First-principles data

Calculations on Cd<sub>2</sub>Pb<sub>2</sub>STe<sub>3</sub> (P3m1, no. 156) with vdW-DF3-opt1 (remark: doubtful) yield a CBM effective mass of 0.48 m0.

Calculations on BaMgTl2Cl6 (R-3) with r2SCAN+rVV10+SOC (remark: doubtful) yield a CBM effective mass of 1.59 m0.

With optPBE-vdW, we obtain for Be<sub>2</sub>Li<sub>3</sub>NaTe<sub>4</sub> (Cm, no. 8) a CBM effective mass of 0.73 m0.

Calculations on CaCdS<sub>3</sub>Sr (C2/c, no. 15) with GGA-PBEsol yield a CBM effective mass of 0.26 m0.

With r²SCAN, we obtain for Ti2Fe3P2 (R3m) (remark: doubtful: two programs disagree under PBEsol) a CBM effective mass of 2.92 m0.

With LDA, we obtain for ZnSbO2F (P21/m) a CBM effective mass of 0.70 m0.

With r²SCAN, we obtain for Cu<sub>2</sub>In<sub>4</sub>PSbTe<sub>4</sub> (C222, no. 21) (remark: doubtful: the gap is so narrow that the bands may be inverted) a CBM effective mass of 0.03 m0.

With GGA-PBEsol, we obtain for HTeY (P6<sub>3</sub>/mmc, no. 194) a CBM effective mass of 0.31 m0.

With GGA-PBEsol, we obtain for Cs2NaP (P63/mmc) a CBM effective mass of 0.17 m0.

Calculations on B<sub>2</sub>GaInN<sub>4</sub> (I-42m, no. 121) with r2SCAN+rVV10 yield a CBM effective mass of 0.28 m0.

Calculations on TiSiO4 (Cmmm) with HSE yield a CBM effective mass of 0.87 m0.

With HISS+SOC, we obtain for CaLaO<sub>6</sub>TaZn (Cm, no. 8) a CBM effective mass of 1.61 m0.

With WC, we obtain for BrCl<sub>3</sub>PdTl<sub>2</sub> (Amm2, no. 38) a CBM effective mass of 0.84 m0.

With vdW-DF3-opt2, we obtain for K2HfWO6 (Fm-3m) (remark: doubtful) a CBM effective mass of 0.47 m0.

With HSE, we obtain for KTlH2Cl4 (I422) a CBM effective mass of 0.60 m0.

Calculations on HgHfF6 (Fm-3m) with GGA-PBEsol yield a CBM effective mass of 0.68 m0.